| Formula | Symmetry | Functional | Remark | Net moment [μB/atom] |
|---|---|---|---|---|
| KLaGeS$_4$ | P2$_1$, No. 4 | DFT (r2SCAN) | - | 0.0 |
| CsAg3Se2 | C2/m | hybrid DFT (HSE06) | - | 0.0 |
| trirutile-type NiSb$_2$O$_6$ | - | r2SCAN+U+rVV10 | - | 0.0 |
| Ba2Hf3S8 | C2/m | r2SCAN+rVV10 | - | 0.0 |
| Li4Mn(BO3)2 | Pnnm | hybrid DFT (HSE06) | - | 0.0 |
| Mn3Ni5 | Cmmm | DFT (r2SCAN) | - | 0.7 |
| Bi$_7$ScGe$_6$O$_{24}$ | R3, No. 146 | r2SCANh | - | 0.0 |
| Ag8Sn3VTe4S8 | Fmm2 | r2SCAN+rVV10 | - | 0.0 |
| NaNb2Te4 | P3m1 | optB86b-vdW | - | 0.0 |
| SrLaN$_2$ | C2/m, No. 12 | DFT (r2SCAN) | - | 0.0 |
| TbPt4Ag | F-43m | DFT (r2SCAN) | 4f moments left out | 0.0 |
| Sr$_5$Cr$_5$O$_{14}$ | R$\bar{3}$m, No. 166 | DFT (r2SCAN) | - | 0.0 |